First-principles data

We ran LDA on ZrTi2C3 in I4/mmm and found that its near-Fermi-level density of states (DOS, window half-width ≈ 0.4 eV) is 0.167 states/eV per atom.